Computed values

formula & symmetry & system & method & remark & smallest-magnitude principal value of the ¹³C hyperfine tensor [MHz] & middle principal component of the carbon-13 HFC tensor (ordered by magnitude) [MHz] & principal ¹³C hyperfine coupling constant of largest magnitude [MHz] & core contribution to A$_{iso}$(¹³C) [MHz] \\
\hline
4H-SiC & P6$_3$mc & F-F pair ($\mathrm{F_{i}}$–$\mathrm{F_{i}}$), 4H polytype, charge -1, spin 1/2, about Cs symmetry, nucleus: C with 4 Si at 1.85 to 1.89 Å, 2.65 Å from the atom with the most spin, mean of 2 alike & HSE06 & this charge is never the stable one & 23.9 & 24.2 & 35.0 & -2.91 \\